Simulation summary

With HSEsol, we obtain for Zr substituting for Mg (Zr_Mg) in AlB2-type MgB2 (Zr doping level: 6.25%) a DOS near E_F (about ±0.4 eV) of 0.172 states/eV per atom.

Calculations on Al2Ag4La(100) (space group #139) (thickness t = 7.0 Å) with r²SCAN yield an avg. NN distance r_NN of 2.777 angstrom, a height difference between the highest and lowest nuclei in the film of 6.136 angstrom and a shortest interatomic contact of 2.706 angstrom.

Calculations on a neutral Te interstitial (Te_i) in MoTiW2Te8 (space group #187) (36-site supercell) with r²SCAN+rVV10+SOC (remark: doubtful: the cells may differ in a second way, such as a distortion that only some of them made, so their differences needn't come from the stated change) yield a DOS near E_F (about ±0.4 eV) of 0.232 states/eV per atom.

With PBEsol, we obtain for SnAgTlFCl5 (space group #44) a ΔE_f of -1.06 eV/atom.

With optPBE-vdW, we obtain for TaTi8(110) (space group #139) (thickness t = 6.1 Å) a work function Φ of 4.18 eV.

Calculations on CuP4 (space group #14) with PBEsol yield a ΔE_f of -0.07 eV/atom.

Calculations on Al3NbTi2(11-20) (space group #164) (thickness t = 9.0 Å) with BEEF-vdW yield a work function Φ of 4.54 eV.

With EAM (force field), we obtain for AgMo5 (space group #10) (remark: without LO-TO splitting) an ω_max(Γ) of 271 1/cm.

Calculations on Pb substituting for In (Pb_In) in SnInZr2 (space group #123) (1 in every 8 substituted) with HSE06 (remark: doubtful: it includes the strain energy of another functional's geometry) yield a ΔE_sub of 0.54 eV.

With r²SCAN, we obtain for Zr8NO2(10-10) (space group #164) (thickness t = 11.7 Å) a surface energy per unit area of 1.59 J m⁻².

Calculations on Ni3PtCo2(0001) (space group #166) (thickness t = 18.5 Å) with HSE06 yield a DOS near E_F (about ±0.2 eV) of 0.264 states/eV per atom.

With r²SCAN+rVV10, we obtain for Sn substituting for Se (Sn_Se) in orthorhombic GeSe (1 in every 16 substituted) a ΔE_sub of 2.08 eV.

Calculations on a 2D form of Pt2ZrS6 (space group #12) (2L) with HSE06+D3 (remark: doubtful: the cells may differ in a second way, such as a distortion that only some of them made, so their differences needn't come from the stated change) yield a calculated direct band gap of 2.188 eV.

Calculations on a neutral Nb vacancy in TiSi2NbC4 (space group P3m1) (32-atom cell, from the pure elements) with HSE06 (remark: doubtful: it includes the strain energy of another functional's geometry) yield an energy of formation of 4.25 eV.

With r²SCAN+rVV10, we obtain for the (10-10) surface of MgFe2 (space group P63/mmc) (4.1 Å film) a DOS near E_F (about ±0.2 eV) of 0.792 states/eV per atom, a spin polarization P close to the Fermi level of -62.50 % and a max. atomic spin moment m_s of 3.017 μB.

With rev-vdW-DF2, we obtain for a sheet of SnReS4 (space group Pmma) (1 layer) a calculated VBM–CBM gap of 0.00 eV.

With HSE06, we obtain for Li substituting for Ge (Li_Ge) in Hf2Ge (space group #140) (1 in every 8 substituted) a DOS near E_F (about ±0.4 eV) of 0.426 states/eV per atom.

Calculations on a neutral Ga-site vacancy (V_Ga) (site 1 of 2) in Al3Ga4As7 (space group #146) (supercell size: 56 atoms, reference: pure elements) with LDA (remark: doubtful: it includes the strain energy of another functional's geometry) yield an energy of formation of 3.73 eV.

With PBEsol, we obtain for Rh3La (space group #12) a DOS near E_F (about ±0.4 eV) of 0.998 states/eV per atom.

With r²SCAN, we obtain for a (100)-oriented film of SnLa2Se5 (approximately 12 Å thick, indexed in the ordered unit cell, with Te on the outermost Se sites) a work function Φ of 5.34 eV.

Calculations on Mg substituting for Ti (Mg_Ti) in C54 TiSi2 (1 in every 12 substituted) with HSE06 yield a DOS near E_F (about ±0.4 eV) of 0.293 states/eV per atom.

Calculations on a (110)-oriented film of Ni2ZrMg (about 9 Å thick, with indium in place of the outermost magnesium) with r²SCAN yield a calculated VBM–CBM gap of 0.00 eV.

Calculations on Ni substituting for Au (Ni_Au) (site 1 of 3) in Au3Pt (space group #25) (1 in every 24 substituted) with AM05 (remark: doubtful: it includes the strain energy of another functional's geometry) yield a ΔE_sub of 0.38 eV.

With r²SCAN+rVV10, we obtain for AlCoRhRu(11-20) (space group #156) (thickness t = 5.4 Å) a work function Φ of 4.39 eV.

Calculations on Cu2YbSi2(100) (space group #139) (thickness t = 3.9 Å) with r²SCAN yield an avg. NN distance r_NN of 2.431 angstrom, a height difference between the highest and lowest nuclei in the film of 2.210 angstrom and a shortest interatomic contact of 2.324 angstrom.

With BEEF-vdW, we obtain for CaAs(10-10) (space group #189) (thickness t = 18.0 Å) a DOS near E_F (about ±0.2 eV) of 0.189 states/eV per atom.

With r²SCAN, we obtain for MgO (space group #72) a calculated largest eigenvalue gap in the neighborhood of the Fermi level of 3.837 eV and a calculated energy gap between occupied and unoccupied states of 3.837 eV. When MgO (phase not stated) is measured, the band gap is 7.8 eV (bulk value, approximate).

Calculations on Ta substituting for Hf in Hf2Zr3TiN6 (space group C2/m) (1 in 6) with r²SCAN+rVV10 yield a DOS near E_F (about ±0.4 eV) of 0.361 states/eV per atom.

Calculations on GaFeMn2(110) (space group #216) (thickness t = 6.0 Å) with HSE06 yield a calculated VBM–CBM gap of 0.00 eV.

With r²SCAN, we obtain for GaAg2Sr2(100) (space group #15) (thickness t = 5.0 Å) a calculated VBM–CBM gap of 0.00 eV.

Calculations on the (010) surface of Sr2Cu (space group C2/m) (4.3 Å film) with r²SCAN yield a surface energy per unit area of 0.55 J m⁻².

With EAM (force field), we obtain for Cu2Ag5 (space group #166) a c44 of 29.58 GPa, a Poisson's ratio (Voigt–Reuss–Hill average) of 0.366, a polycrystalline longitudinal elastic wave velocity v_l of 3.929 km/s, a v_t (polycrystal) of 1.808 km/s and a Θ_D (elastic) of 241.3 K.